{"formula": "L10 TiAl(111) with one adsorbed H atom per cell", "case": "surface unit cell of area 111 Å²", "xc": "PBEsol + Boltzmann transport", "remark": "the same calculation in r2SCAN missed its lab check on pure metals", "drift-momentum loss fraction 1 − p on electron scattering (specular = 0)": 0.861, "dρ/d(1/t) per surface in the thick-film limit, averaged over transport directions [μΩ cm nm]": 15.29, "dρ/d(1/t) per surface in the thick-film limit, J ∥ [1-10] [μΩ cm nm]": 12.77, "dρ/d(1/t) per surface in the thick-film limit, J ∥ [11-2] [μΩ cm nm]": 17.82, "diffuse surface scattering cross section per defect [Å²]": 1.8, "surface-defect resistivity increase times thickness, referred to the clean surface, per 1 nm⁻² of defects [μΩ cm nm]": 0.33}
{"formula": "Ru(Me-amd)2(CO)2 adsorbed on Ru(0001) precovered with 10.1 H per nm²", "case": "1.59 nm² cell, Me-amd: N,N'-dimethylacetamidinate", "xc": "rev-vdW-DF2", "remark": "the search may have missed a lower arrangement of the layer", "d_C–C of the adsorbed species [angstrom]": 1.50, "d_max(Ru-C) within the adsorbate [angstrom]": 2.04, "d_C–O of the adsorbed species [angstrom]": 1.26}
{"formula": "N_O in a-In2O3", "xc": "HSE06 (relaxed in HSE06)", "remark": "a learned potential made the glass; not checked against measurements, and a related check on crystals missed", "standard deviation over sites of the effective correlation energy U [eV]": 0.67}
{"formula": "aqueous etch step in which water, assisted by H3PO4, cleaves the Si-Si bond of the Si cluster model SiH(SiH3)(OH)-SiH3", "case": "3 additional explicit water molecules, 1 M etchant, direct pathway without an adduct, not the lowest path found", "xc": "ωB97M-V/C-PCM//B3LYP-D4", "remark": "this method missed its lab check", "ΔG‡(25 °C, largest rise from reactants or any earlier minimum) [kJ mol⁻¹]": 119.9}